First-principles data

a photovoltaic cell's simulation (drift-diffusion, with HSE06's gap and AMSET on r2SCAN's bands) predicts that TlPb₂SbO₄ (space group Pmn2₁, #31) (light: 405, lifetime: 1, gap: HSE06, bands: semilocal) has a monochromatic cell efficiency η at 405 nm of 50.8 %, an open-circuit voltage (VOC) at a laser wavelength of 405 nm of 2.20 V, a Jsc/Pin (405 nm laser) of 291 mA/W and a J–V curve fill factor at a laser wavelength of 405 nm of 79 %. a photovoltaic cell's simulation (drift-diffusion, with HSE06's gap and AMSET on r2SCAN's bands) gives CdZnS₂ (space group Pna2₁, #33) (light: 405, lifetime: 1, gap: HSE06, bands: semilocal) a monochromatic cell efficiency η at 405 nm of 62.2 %, an open-circuit voltage (VOC) at a laser wavelength of 405 nm of 2.20 V, a Jsc/Pin (405 nm laser) of 321 mA/W and a J–V curve fill factor at a laser wavelength of 405 nm of 88 %.